Crystal & Case & Functional & Remark & Result \\
\hline
reaction Mo(Cp)* → Mo* + (Cp)* on Mo(321) & - & rev-vdW-DF2 & - & d_TS(Mo-C), breaking bond 3.08 Å; modulus of the imaginary harmonic frequency of the transition structure on a rigid slab 52 cm^-1; Bader charge on the adsorbate in the transition state (net) -1.17 e; ΔZPE‡ (forward) 0.03 eV \\
amorphous indium gallium zinc oxide with an atomic ratio of In:Ga:Zn = 3:2:1 & In atom (neighbours O at 2.12, 2.12, 2.14, 2.14 and 2.16 Å; nearest metal Zn at 3.07 Å; 2.2 Å from the defect) at an O vacancy (charge +2; the missing O was bonded to 2 In and 1 Ga; nearest metals In at 2.2 Å, Ga at 2.3 Å, In at 2.6 Å, In at 3.0 Å and Ga at 3.4 Å) & r2SCAN & not checked against measurements; a learned potential made the glass; without the cell's charged background, about 0.2 eV higher per unit of positive charge; with the core hole its sign may differ & initial-state In 1s core-level binding energy shift relative to the In average in the defect-free film 0.33 eV; In 1s binding energy shift without final-state effects, relative to the same atom in the absence of the defect 0.73 eV \\